Relaxed structures from a DFT study of CO adsorbed on Mo(110) precovered with 2.3 acac per nm²

They can include metastable forms and reference structures, such as a clean host or a free molecule. Learned potentials proposed many of the starting structures, and made any amorphous part.

A slab (C21H28Mo100O9), relaxed in rev-vdW-DF2 with the first 50 atoms held:
158
Lattice="13.6343 0 0 -4.5448 12.8545 0 0 0 25" pbc="T T F"
Mo 0 0 6
Mo 2.727 0 6
Mo 5.454 0 6
Mo 8.181 0 6
Mo 10.907 0 6
Mo -0.909 2.571 6
Mo 1.818 2.571 6
Mo 4.545 2.571 6
Mo 7.272 2.571 6
Mo 9.998 2.571 6
Mo -1.818 5.142 6
Mo 0.909 5.142 6
Mo 3.636 5.142 6
Mo 6.363 5.142 6
Mo 9.089 5.142 6
Mo -2.727 7.713 6
Mo 0 7.713 6
Mo 2.727 7.713 6
Mo 5.454 7.713 6
Mo 8.181 7.713 6
Mo -3.636 10.284 6
Mo -0.909 10.284 6
Mo 1.818 10.284 6
Mo 4.545 10.284 6
Mo 7.272 10.284 6
Mo 0.909 1.286 8.226
Mo 3.636 1.286 8.226
Mo 6.363 1.286 8.226
Mo 9.089 1.286 8.226
Mo 11.816 1.286 8.226
Mo 0 3.856 8.226
Mo 2.727 3.856 8.226
Mo 5.454 3.856 8.226
Mo 8.181 3.856 8.226
Mo 10.907 3.856 8.226
Mo -0.909 6.427 8.226
Mo 1.818 6.427 8.226
Mo 4.545 6.427 8.226
Mo 7.272 6.427 8.226
Mo 9.999 6.427 8.226
Mo -1.818 8.998 8.226
Mo 0.909 8.998 8.226
Mo 3.636 8.998 8.226
Mo 6.363 8.998 8.226
Mo 9.089 8.998 8.226
Mo -2.727 11.569 8.226
Mo 0 11.569 8.226
Mo 2.727 11.569 8.226
Mo 5.454 11.569 8.226
Mo 8.181 11.569 8.226
Mo 2.741 0 10.437
Mo 10.936 0.027 10.434
Mo 1.802 2.558 10.446
Mo 12.711 2.574 10.444
Mo -1.796 5.141 10.439
Mo 0.92 5.147 10.442
Mo 6.37 5.174 10.432
Mo -2.719 7.687 10.408
Mo 2.72 7.697 10.45
Mo 5.446 7.718 10.416
Mo 1.849 10.312 10.425
Mo -4.509 12.846 10.441
Mo 8.209 0.015 10.47
Mo 4.553 2.564 10.471
Mo 7.256 2.562 10.476
Mo 9.967 2.58 10.487
Mo 3.638 5.128 10.471
Mo 9.087 5.115 10.486
Mo -0.023 7.714 10.475
Mo 8.185 7.721 10.462
Mo -3.632 10.29 10.469
Mo -0.914 10.277 10.489
Mo 4.548 10.288 10.478
Mo 7.255 10.305 10.474
Mo 0.946 12.852 10.462
Mo 11.845 1.252 12.525
Mo 9.102 8.953 12.541
Mo 0.959 1.211 12.579
Mo 3.603 1.294 12.595
Mo 1.79 6.422 12.583
Mo 4.538 6.388 12.628
Mo 7.214 6.393 12.623
Mo 9.976 6.382 12.621
Mo 6.284 8.909 12.646
Mo 0.942 8.983 12.614
Mo 3.632 8.982 12.604
Mo -0.052 11.46 12.62
Mo 8.164 11.542 12.645
Mo 6.321 1.164 12.694
Mo 9.125 1.349 12.655
Mo -0.042 3.828 12.685
Mo 2.687 3.777 12.658
Mo 5.457 3.826 12.65
Mo 8.119 3.907 12.67
Mo 10.995 3.893 12.72
Mo -0.854 6.441 12.662
Mo -1.971 8.903 12.675
Mo -2.721 11.52 12.702
Mo 2.731 11.563 12.656
Mo 5.482 11.656 12.712
O 7.803 9.877 14.03
O 9.28 2.946 14.141
O 3.102 5.518 14.068
O 4.997 1.296 14.329
O 7.871 5.335 14.334
O -1.085 7.864 14.3
O -2.381 10.281 14.348
O 3.189 10.295 14.319
C 0.512 2.897 14.369
C 4.271 3.551 14.489
C 4.383 5.025 14.536
C 5.566 10.32 14.469
C 6.919 10.915 14.537
C 5.398 2.614 14.628
C 0.094 8.554 14.637
C 0.057 10.031 14.599
C -1.147 10.912 14.61
C 4.318 11.073 14.637
C 9.095 5.96 14.662
H 5.518 9.216 14.729
H 3.274 3.139 14.799
C 10.336 3.63 14.776
C 10.26 5.083 14.768
H 0.886 10.456 15.177
H 11.093 5.534 15.318
O 0.752 2.381 15.416
H 11.29 1.854 15.514
H 1.033 6.82 15.522
H 8.14 7.72 15.476
H 4.74 6.86 15.614
H 8.522 11.893 15.616
H -2.069 12.585 15.624
H 7.163 1.942 15.66
C 8.946 7.017 15.734
C 0.877 7.888 15.743
H 3.077 12.469 15.691
C 6.355 2.676 15.793
C 4.863 5.775 15.757
H 9.878 7.592 15.842
C 7.49 11.547 15.786
C -1.246 11.87 15.778
C 4.052 11.974 15.82
C 11.008 2.859 15.869
H 6.82 3.666 15.875
H 5.929 5.582 15.93
H 1.857 8.369 15.869
H -0.317 12.445 15.892
H 4.815 12.757 15.917
H 6.891 12.416 16.088
H 11.922 3.368 16.198
H 4.284 5.469 16.648
H 7.496 10.817 16.615
H 5.823 2.447 16.735
H 10.329 2.749 16.736
H 8.706 6.548 16.707
H 0.32 7.965 16.697
H -1.44 11.303 16.706
H 4.024 11.386 16.756

A slab (C21H28Mo100O9), relaxed in rev-vdW-DF2 with the first 50 atoms held:
158
Lattice="13.6343 0 0 -4.5448 12.8545 0 0 0 25" pbc="T T F"
Mo 0 0 6
Mo 2.727 0 6
Mo 5.454 0 6
Mo 8.181 0 6
Mo 10.907 0 6
Mo -0.909 2.571 6
Mo 1.818 2.571 6
Mo 4.545 2.571 6
Mo 7.272 2.571 6
Mo 9.998 2.571 6
Mo -1.818 5.142 6
Mo 0.909 5.142 6
Mo 3.636 5.142 6
Mo 6.363 5.142 6
Mo 9.089 5.142 6
Mo -2.727 7.713 6
Mo 0 7.713 6
Mo 2.727 7.713 6
Mo 5.454 7.713 6
Mo 8.181 7.713 6
Mo -3.636 10.284 6
Mo -0.909 10.284 6
Mo 1.818 10.284 6
Mo 4.545 10.284 6
Mo 7.272 10.284 6
Mo 0.909 1.286 8.226
Mo 3.636 1.286 8.226
Mo 6.363 1.286 8.226
Mo 9.089 1.286 8.226
Mo 11.816 1.286 8.226
Mo 0 3.856 8.226
Mo 2.727 3.856 8.226
Mo 5.454 3.856 8.226
Mo 8.181 3.856 8.226
Mo 10.907 3.856 8.226
Mo -0.909 6.427 8.226
Mo 1.818 6.427 8.226
Mo 4.545 6.427 8.226
Mo 7.272 6.427 8.226
Mo 9.999 6.427 8.226
Mo -1.818 8.998 8.226
Mo 0.909 8.998 8.226
Mo 3.636 8.998 8.226
Mo 6.363 8.998 8.226
Mo 9.089 8.998 8.226
Mo -2.727 11.569 8.226
Mo 0 11.569 8.226
Mo 2.727 11.569 8.226
Mo 5.454 11.569 8.226
Mo 8.181 11.569 8.226
Mo 8.175 0.005 10.415
Mo 4.575 2.6 10.422
Mo -1.795 5.123 10.416
Mo 0.909 5.147 10.444
Mo 9.111 5.166 10.431
Mo 0.009 7.701 10.42
Mo -3.616 10.287 10.43
Mo 4.555 10.318 10.433
Mo -4.535 12.829 10.411
Mo 0.903 12.838 10.447
Mo 2.708 0.002 10.478
Mo 10.913 0.008 10.466
Mo -0.907 2.579 10.467
Mo 1.812 2.566 10.488
Mo 7.275 2.575 10.479
Mo 9.982 2.591 10.474
Mo 3.666 5.142 10.464
Mo 6.389 5.156 10.47
Mo -2.722 7.714 10.457
Mo 2.736 7.707 10.474
Mo 5.441 7.703 10.474
Mo 8.156 7.718 10.492
Mo -0.907 10.272 10.463
Mo 1.816 10.271 10.473
Mo 7.27 10.257 10.487
Mo 11.829 1.242 12.541
Mo 10.043 6.397 12.536
Mo 3.67 1.272 12.616
Mo 6.356 1.267 12.607
Mo 2.672 3.747 12.618
Mo 10.88 3.825 12.628
Mo 1.793 6.427 12.614
Mo -1.856 8.992 12.6
Mo 3.645 8.973 12.645
Mo 2.729 11.543 12.637
Mo 5.403 11.535 12.626
Mo 8.166 11.523 12.617
Mo -0.016 11.561 12.583
Mo 0.752 1.191 12.674
Mo 9.008 1.189 12.653
Mo 0.009 3.802 12.713
Mo 5.456 3.847 12.652
Mo 8.204 3.94 12.706
Mo 4.502 6.312 12.689
Mo -0.863 6.383 12.661
Mo 7.317 6.491 12.66
Mo 0.864 8.918 12.657
Mo 6.308 9.044 12.669
Mo 9.209 9.027 12.707
Mo -2.653 11.571 12.663
O 10.524 2.163 14.024
O 7.456 8.076 14.147
O 1.283 10.655 14.065
O 1.641 0.145 14.296
O 5.914 2.588 14.319
O 3.184 6.439 14.336
O 6.069 10.476 14.33
O 0.339 2.559 14.351
C 8.291 2.609 14.467
C 9.645 3.201 14.533
C 2.451 8.695 14.482
C 2.565 10.167 14.535
C 2.82 0.84 14.63
C 2.78 2.32 14.585
C 1.569 3.195 14.614
C 7.045 3.363 14.637
C -1.178 6.822 14.595
C 3.573 7.759 14.633
H 8.243 1.503 14.727
C 7.298 11.093 14.658
H 1.44 8.289 14.778
C 8.524 8.757 14.762
C 8.454 10.208 14.768
H 3.606 2.745 15.168
H 9.29 10.653 15.32
H 10.901 0.008 15.469
H 9.466 6.967 15.477
H -0.784 11.972 15.534
H 11.255 4.174 15.605
H 2.903 11.998 15.626
C 3.597 0.185 15.747
H 0.638 4.84 15.661
H 5.809 4.766 15.688
O -1.287 7.026 15.748
H 5.34 7.096 15.667
C 7.157 12.154 15.729
C 10.222 3.835 15.778
C 1.475 4.139 15.792
C 6.783 4.27 15.816
C 4.532 7.832 15.796
C 9.215 7.979 15.838
C 3.037 10.914 15.762
H 8.093 12.721 15.836
H 4.574 0.671 15.877
H 2.397 4.727 15.896
H 7.548 5.051 15.909
H 4.999 8.822 15.868
H 4.105 10.73 15.935
H 9.631 4.707 16.081
H 10.15 8.468 16.139
H 10.227 3.106 16.609
H 3.033 0.266 16.696
H 1.308 3.559 16.718
H 4.002 7.611 16.741
H 8.562 7.883 16.727
H 2.461 10.597 16.651
H 6.913 11.688 16.703
H 6.756 3.686 16.756

A slab (C21H28Mo100O9), relaxed in rev-vdW-DF2 with the first 50 atoms held:
158
Lattice="13.6343 0 0 -4.5448 12.8545 0 0 0 25" pbc="T T F"
Mo 0 0 6
Mo 2.727 0 6
Mo 5.454 0 6
Mo 8.181 0 6
Mo 10.907 0 6
Mo -0.909 2.571 6
Mo 1.818 2.571 6
Mo 4.545 2.571 6
Mo 7.272 2.571 6
Mo 9.998 2.571 6
Mo -1.818 5.142 6
Mo 0.909 5.142 6
Mo 3.636 5.142 6
Mo 6.363 5.142 6
Mo 9.089 5.142 6
Mo -2.727 7.713 6
Mo 0 7.713 6
Mo 2.727 7.713 6
Mo 5.454 7.713 6
Mo 8.181 7.713 6
Mo -3.636 10.284 6
Mo -0.909 10.284 6
Mo 1.818 10.284 6
Mo 4.545 10.284 6
Mo 7.272 10.284 6
Mo 0.909 1.286 8.226
Mo 3.636 1.286 8.226
Mo 6.363 1.286 8.226
Mo 9.089 1.286 8.226
Mo 11.816 1.286 8.226
Mo 0 3.856 8.226
Mo 2.727 3.856 8.226
Mo 5.454 3.856 8.226
Mo 8.181 3.856 8.226
Mo 10.907 3.856 8.226
Mo -0.909 6.427 8.226
Mo 1.818 6.427 8.226
Mo 4.545 6.427 8.226
Mo 7.272 6.427 8.226
Mo 9.999 6.427 8.226
Mo -1.818 8.998 8.226
Mo 0.909 8.998 8.226
Mo 3.636 8.998 8.226
Mo 6.363 8.998 8.226
Mo 9.089 8.998 8.226
Mo -2.727 11.569 8.226
Mo 0 11.569 8.226
Mo 2.727 11.569 8.226
Mo 5.454 11.569 8.226
Mo 8.181 11.569 8.226
Mo 7.289 2.538 10.438
Mo 1.809 2.555 10.434
Mo 12.703 2.578 10.447
Mo 0.887 5.116 10.425
Mo 9.078 5.127 10.401
Mo 5.453 7.722 10.411
Mo -0.929 10.262 10.422
Mo 4.549 10.271 10.415
Mo 0.027 0.007 10.457
Mo 2.736 0.008 10.499
Mo 5.427 0.025 10.475
Mo 10.908 0.008 10.485
Mo 4.559 2.587 10.451
Mo 9.968 2.559 10.468
Mo 3.625 5.143 10.463
Mo 6.363 5.145 10.472
Mo 11.805 5.154 10.49
Mo -2.712 7.701 10.48
Mo 0.011 7.724 10.458
Mo 2.725 7.711 10.469
Mo 8.177 7.728 10.459
Mo 1.804 10.3 10.456
Mo 7.262 10.306 10.475
Mo 9.998 10.271 10.454
Mo 3.628 12.848 10.469
Mo 11.862 1.267 12.597
Mo 0.895 1.388 12.609
Mo 5.481 3.831 12.561
Mo 0.047 3.881 12.596
Mo 2.742 3.944 12.617
Mo 9.9 6.423 12.65
Mo 1.802 6.467 12.642
Mo 7.281 6.463 12.589
Mo -1.876 8.975 12.645
Mo 3.661 9.037 12.568
Mo 6.343 9.034 12.644
Mo 9.085 9.003 12.586
Mo -0.003 11.466 12.643
Mo 2.717 11.6 12.557
Mo 6.353 1.226 12.655
Mo 9.111 1.309 12.733
Mo 3.629 1.395 12.686
Mo 8.15 3.845 12.668
Mo 10.89 3.946 12.654
Mo -0.848 6.444 12.665
Mo 4.618 6.542 12.657
Mo 0.955 9.088 12.686
Mo -2.687 11.563 12.71
Mo 5.398 11.565 12.699
Mo 8.211 11.637 12.657
O 4.205 4.826 14.016
O 7.775 9.904 14.082
O 2.173 1.032 14.235
O -1.78 7.501 14.246
O 4.919 0.863 14.284
O 10.517 1.3 14.316
C 7.393 4.662 14.344
O -0.586 5.006 14.267
O 2.304 9.02 14.313
C 2.915 5.288 14.509
C 3.031 6.762 14.456
C 6.5 10.414 14.548
C 6.638 11.882 14.481
C 1.917 7.702 14.626
C 10.098 0.002 14.663
C 11.8 4.46 14.667
C 10.68 6.861 14.696
H 4.052 7.163 14.74
H 7.668 12.276 14.725
C 0.194 12.377 14.672
C -2.444 12.545 14.704
C 10.694 5.41 14.771
C -1.156 11.856 14.779
H 2.248 12.046 15.23
H 9.848 5.019 15.342
O 7.095 5.081 15.416
H 9.79 8.683 15.44
H -1.201 10.925 15.354
H 2.55 3.428 15.549
H -0.939 2.706 15.553
H 6.116 8.581 15.621
C 1.237 11.891 15.643
H 0.248 0.09 15.728
C 2.455 4.513 15.72
H 0.182 8.381 15.706
H 8.436 0.754 15.813
C 11.965 3.488 15.813
C 0.989 7.641 15.814
C 9.935 7.637 15.753
C 6.001 9.668 15.765
C 9.251 0.021 15.912
H 1.397 4.724 15.923
H 0.515 6.656 15.9
H 8.948 7.191 15.943
H 4.933 9.869 15.928
H 1.122 10.821 15.855
C -3.35 12.414 15.906
H 11.012 3 16.052
H -3.575 11.357 16.114
H 4.27 11.893 16.123
H 3.061 4.784 16.603
H 1.172 12.464 16.588
H -1.307 4.027 16.709
H 10.508 7.635 16.701
H 1.55 7.855 16.743
H 6.566 9.964 16.668
H 1.67 0.001 16.802
H 9.877 0.317 16.775

A slab (C20H28Mo100O8), relaxed in rev-vdW-DF2 with the first 50 atoms held:
156
Lattice="13.6343 0 0 -4.5448 12.8545 0 0 0 25" pbc="T T F"
Mo 0 0 6
Mo 2.727 0 6
Mo 5.454 0 6
Mo 8.181 0 6
Mo 10.907 0 6
Mo -0.909 2.571 6
Mo 1.818 2.571 6
Mo 4.545 2.571 6
Mo 7.272 2.571 6
Mo 9.998 2.571 6
Mo -1.818 5.142 6
Mo 0.909 5.142 6
Mo 3.636 5.142 6
Mo 6.363 5.142 6
Mo 9.089 5.142 6
Mo -2.727 7.713 6
Mo 0 7.713 6
Mo 2.727 7.713 6
Mo 5.454 7.713 6
Mo 8.181 7.713 6
Mo -3.636 10.284 6
Mo -0.909 10.284 6
Mo 1.818 10.284 6
Mo 4.545 10.284 6
Mo 7.272 10.284 6
Mo 0.909 1.286 8.226
Mo 3.636 1.286 8.226
Mo 6.363 1.286 8.226
Mo 9.089 1.286 8.226
Mo 11.816 1.286 8.226
Mo 0 3.856 8.226
Mo 2.727 3.856 8.226
Mo 5.454 3.856 8.226
Mo 8.181 3.856 8.226
Mo 10.907 3.856 8.226
Mo -0.909 6.427 8.226
Mo 1.818 6.427 8.226
Mo 4.545 6.427 8.226
Mo 7.272 6.427 8.226
Mo 9.999 6.427 8.226
Mo -1.818 8.998 8.226
Mo 0.909 8.998 8.226
Mo 3.636 8.998 8.226
Mo 6.363 8.998 8.226
Mo 9.089 8.998 8.226
Mo -2.727 11.569 8.226
Mo 0 11.569 8.226
Mo 2.727 11.569 8.226
Mo 5.454 11.569 8.226
Mo 8.181 11.569 8.226
Mo 10.931 0.022 10.43
Mo 1.815 2.548 10.44
Mo -1.799 5.146 10.428
Mo 6.374 5.174 10.431
Mo -2.718 7.688 10.41
Mo 2.722 7.699 10.443
Mo 5.448 7.718 10.416
Mo 1.847 10.313 10.423
Mo -1.808 12.849 10.442
Mo -4.513 12.85 10.436
Mo 5.487 0 10.461
Mo 8.206 0.013 10.47
Mo 4.548 2.566 10.481
Mo 7.258 2.561 10.475
Mo 9.973 2.575 10.492
Mo 12.721 2.578 10.451
Mo 0.916 5.127 10.461
Mo 3.637 5.133 10.47
Mo 9.089 5.114 10.487
Mo -0.019 7.713 10.475
Mo 8.187 7.719 10.463
Mo -3.635 10.292 10.469
Mo -0.914 10.275 10.488
Mo 4.547 10.288 10.476
Mo 7.255 10.3 10.469
Mo 11.881 1.249 12.535
Mo 9.101 8.954 12.543
Mo 0.945 1.238 12.576
Mo 3.585 1.283 12.606
Mo -0.022 3.839 12.597
Mo 5.46 3.835 12.641
Mo 1.806 6.426 12.584
Mo 4.544 6.394 12.629
Mo 7.222 6.389 12.623
Mo 9.986 6.38 12.614
Mo 6.288 8.905 12.645
Mo 0.943 8.983 12.61
Mo 3.63 8.985 12.602
Mo -0.051 11.461 12.623
Mo 8.151 11.539 12.647
Mo 6.31 1.168 12.688
Mo 9.135 1.344 12.655
Mo 2.656 3.775 12.693
Mo 8.132 3.894 12.668
Mo 11.033 3.887 12.708
Mo -0.833 6.427 12.657
Mo -1.976 8.908 12.674
Mo -2.739 11.534 12.694
Mo 2.725 11.562 12.654
Mo 5.476 11.646 12.708
O 7.802 9.868 14.035
O 9.301 2.931 14.143
O 3.099 5.514 14.072
O 4.986 1.297 14.328
O 7.886 5.327 14.329
O -1.085 7.856 14.29
O -2.365 10.294 14.339
O 3.188 10.299 14.319
C 4.269 3.556 14.476
C 4.385 5.027 14.532
C 5.564 10.314 14.47
C 6.918 10.904 14.541
C 5.383 2.613 14.627
C 0.099 8.542 14.629
C 0.068 10.019 14.599
C -1.124 10.911 14.609
C 4.32 11.072 14.638
C 9.112 5.947 14.659
H 5.51 9.21 14.727
H 3.251 3.146 14.759
C 10.363 3.623 14.758
C 10.275 5.072 14.771
H 0.903 10.436 15.175
H 11.107 5.527 15.319
H 11.346 1.844 15.45
H 1.032 6.804 15.514
H 8.16 7.714 15.463
H 4.737 6.858 15.617
H 8.526 11.845 15.64
H -2.033 12.581 15.633
H 7.151 1.942 15.655
C 8.964 7.01 15.726
C 0.877 7.872 15.737
H 3.085 12.476 15.688
C 6.345 2.679 15.788
C 11.081 2.848 15.822
C 4.866 5.774 15.755
H 9.897 7.583 15.834
C 7.484 11.525 15.798
C -1.216 11.858 15.786
C 4.056 11.975 15.819
H 6.814 3.668 15.863
H 5.934 5.586 15.923
H 1.858 8.349 15.865
H -0.283 12.423 15.908
H 4.825 12.753 15.919
H 12.011 3.359 16.106
H 6.9 12.406 16.092
H 4.293 5.462 16.648
H 7.462 10.794 16.628
H 5.817 2.456 16.734
H 10.446 2.736 16.723
H 8.721 6.546 16.702
H 0.318 7.95 16.689
H -1.418 11.284 16.709
H 4.021 11.388 16.757
